Computed values

Task: estimate the HSE06 on r2SCAN geometries result for ZnO (P63mc) with Ge on 6.25% of the Zn sites (2.6×10²¹ cm⁻³) (periodic array of neutral dopants, at the undoped r2SCAN lattice, no spin-orbit coupling) (remark: not checked against measurements).
Answer: calculated ⟨E⟩ − E_v of the impurity band in the bandgap 1.25 eV, calculated E_bottom(in-gap impurity band) − E_V 0.66 eV, calculated upper limit of the impurity-induced band of gap states above the valence band maximum (VBM) 1.45 eV, electron occupancy of the impurity band in the bandgap 100 %, weight of the in-gap impurity states on the Ge site 28 % and in-gap IB weight on the NN atoms of Ge 52 %

Q: What does LAK on r2SCAN geometries give for bulk ZnO (P63mc) in which antimony occupies 6.25% of the zinc positions (impurity density 2.6×10²¹ cm⁻³) (periodic array of neutral dopants, at the undoped r2SCAN lattice, site symmetry 1, no spin-orbit coupling) (remark: not checked against measurements; another form is close in energy, and other methods may prefer it)?
A: The calculated ⟨E⟩ − E_v of the impurity band in the bandgap is 0.25 eV, the calculated E_bottom(in-gap impurity band) − E_V is 0.02 eV, the calculated upper limit of the impurity-induced band of gap states above the valence band maximum (VBM) is 0.43 eV, the electron occupancy of the impurity band in the bandgap is 100 %, the weight of the in-gap impurity states on the Sb site is 21 % and the in-gap IB weight on the NN atoms of Sb is 54 %.

Task: estimate the HSE06 on r2SCAN geometries result for 3C-SiC (F-43m) with Sb on 1.56% of the C sites (7.6×10²⁰ cm⁻³) (periodic array of neutral dopants, at the undoped r2SCAN lattice, no spin-orbit coupling) (remark: not checked against measurements; the valence band edge is ill-defined).
Answer: calculated ⟨E⟩ − E_v of the impurity band in the bandgap 0.25 eV, calculated E_bottom(in-gap impurity band) − E_V 0.16 eV, calculated upper limit of the impurity-induced band of gap states above the valence band maximum (VBM) 0.36 eV, electron occupancy of the impurity band in the bandgap 100 %, weight of the in-gap impurity states on the Sb site 27 % and in-gap IB weight on the NN atoms of Sb 11 %

Task: estimate the r2SCAN result for SnO2:S (P42/mnm, 3.12% of the O sublattice, [S] = 1.7×10²¹ cm⁻³) (periodic array of neutral dopants, at the undoped r2SCAN lattice, site symmetry m, no spin-orbit coupling) (remark: not checked against measurements; another form is close in energy, and other methods may prefer it; the valence band edge is ill-defined).
Answer: calculated ⟨E⟩ − E_v of the impurity band in the bandgap 0.34 eV, calculated E_bottom(in-gap impurity band) − E_V 0.31 eV, calculated upper limit of the impurity-induced band of gap states above the valence band maximum (VBM) 0.39 eV, electron occupancy of the impurity band in the bandgap 100 %, weight of the in-gap impurity states on the S site 46 % and in-gap IB weight on the NN atoms of S 3 %